[r²SCAN+D3(BJ)-ATM] Zn5Ir6Al [Immm], +1% axial strain in the [100] direction: V/N = 13 Å^3/atom
[r2SCAN meta-GGA] PdPtGe [P6_3mc], +1.2% biaxial strain parallel to (0001): V/N = 16 Å^3/atom